Calculations on the band of the Si-O stretch of OH bonded to Si (mixed with the bend of OH bonded to Si; motion of the slab's own bonds; 7 modes per cell) at the reacting site before the step O-SiMe3* + BCl3 → O-BCl2* + SiMe3Cl (earlier: SiMe3(NMe2) binds at O-H and loses NMe2 as HNMe2) on α-cristobalite SiO2(101) with a single-silanol density of 4.9 nm⁻² (1.6 nm² cell) with r2SCAN+rVV10 (remark: such values missed their lab check in r2SCAN+rVV10) yield an intensity-weighted average harmonic wavenumber of 919 cm⁻¹ and a harmonic vibrational frequency upon H-to-D isotopic substitution of 904 cm⁻¹.